{"formula": "Co3Th7", "sg": "P63mc", "xc": "LDA", "heat of formation [eV/atom]": -0.26}
{"formula": "NbBS", "sg": "P-3m1", "xc": "r2SCAN+rVV10", "depth of the highest occupied state below the vacuum level in an isolated layer [eV]": 5.81, "work function difference ΔΦ between the two faces of a free-standing layer [eV]": 0.00, "calculated bandgap difference ΔEg (isolated layer minus bulk crystal) [eV]": 0.00, "net sheet magnetisation of a free-standing layer [μB per nm²]": 0, "E_exfol [meV Å⁻²]": 24.0}
{"formula": "BeRbCl3", "sg": "C2/m", "xc": "diffusion Monte Carlo on cohesion (with LDA's fixed nodes)", "E_coh (DMC) [eV/atom]": 3.67}
{"formula": "N3S3F3", "sg": "R-3", "xc": "r2SCAN+D4", "volume per atom [Å³ per atom]": 15.2}
{"formula": "MoP2O8", "sg": "C2", "case": "element: Li", "xc": "r2SCAN+U", "average lithium insertion voltage [V]": 2.86, "theoretical specific capacity for lithium insertion [mAh/g]": 92}
{"formula": "AcTlSe2", "sg": "Fm-3m", "xc": "optB86b-vdW", "heat of formation [eV/atom]": -1.38}
{"formula": "NbVO4H", "sg": "Cc", "xc": "r2SCAN+rVV10", "volume per atom [Å³ per atom]": 9.9}
{"formula": "NbTlLi6O6", "sg": "R-3m", "xc": "HSE06", "calculated VBM–CBM gap [eV]": 4.58}
{"formula": "Co15Ni8B6", "sg": "Fm-3m", "xc": "r2SCAN", "maximum local magnetic moment [μB]": 2.24, "saturation magnetization [T]": 1.09, "spin polarization ratio at the Fermi energy (absolute value) [%]": 36, "energy by which FM order is favored over the best competing order [meV per magnetic atom]": 33}
{"formula": "CsRb3O2", "sg": "P-4m2", "xc": "HSE06", "calculated VBM–CBM gap [eV]": 2.72}
{"formula": "Ir2HfLuGe", "sg": "Imm2", "xc": "PBE", "volume per atom [Å³ per atom]": 18.8}
{"formula": "Na2TeO3", "sg": "P21", "xc": "r2SCAN", "ρ [g/cc]": 4.17, "cohesive energy [eV/atom]": 3.77}
{"formula": "RbSb2O5F", "sg": "Cm", "xc": "r2SCAN+rVV10", "magnetic moment [μ_B/atom]": 0.00}
{"formula": "TaYbO3", "sg": "Pnma", "xc": "r2SCAN", "magnetic moment [μ_B/atom]": 0.00}
{"formula": "Cd2AgTlSe4", "sg": "I-42m", "xc": "r2SCAN with spin-orbit coupling", "Eg (r2SCAN+SOC) [eV]": 0.13}
{"formula": "LaMnCoGe2", "sg": "I-4m2", "xc": "r2SCAN", "ρ [g/cc]": 7.17, "energy above the convex hull of competing phases [meV/atom]": 12, "cohesive energy [eV/atom]": 4.51, "density of states at the Fermi energy [per eV per atom]": 0.17}
{"formula": "GaRa4Te5", "sg": "C2/m", "xc": "HSE06", "calculated VBM–CBM gap [eV]": 2.23}
{"formula": "Cu(OH)F", "sg": "P21/c", "xc": "PBEsol", "energy width of the frontier d-orbital band [eV]": 0.97, "t_max (frontier d bands) [eV]": 0.134, "number of dimensions spanned by the strong hopping paths": 2, "energy spread of the frontier d-orbital levels [eV]": 0.00}
{"formula": "Cr2BS4", "sg": "Fd-3m", "xc": "PBE", "magnetic moment [μ_B/atom]": 0.00}
{"formula": "ReON", "sg": "R3m", "xc": "PBE", "ρ [g/cc]": 9.16, "energy above the convex hull of competing phases [meV/atom]": 240, "cohesive energy [eV/atom]": 5.93, "density of states at the Fermi energy [per eV per atom]": 0.05}
{"formula": "Ir3Ca2Na3O12", "sg": "P-62m", "xc": "PBE", "ρ [g/cc]": 6.01, "cohesive energy [eV/atom]": 4.76, "density of states at the Fermi energy [per eV per atom]": 0.39}
{"formula": "VCl3", "sg": "P-1", "xc": "a test of r2SCAN+U+rVV10's magnetic order (no splitting calculated)", "HSE06-calculated average altermagnetic (AM) splitting of opposite-spin bands [eV]": 0.000}
{"formula": "NaCuFe2Se4", "sg": "Cm", "xc": "r2SCAN+rVV10", "maximum altermagnetic spin splitting [eV]": 0.28, "average AM spin splitting [eV]": 0.075, "energy gain of the most stable altermagnetic configuration over the lowest non-altermagnetic one [meV per magnetic atom]": 0.3}
{"formula": "IrLaGe", "sg": "Pnma", "case": "NSP calculation", "xc": "r2SCAN", "volume per atom [Å³ per atom]": 20.4}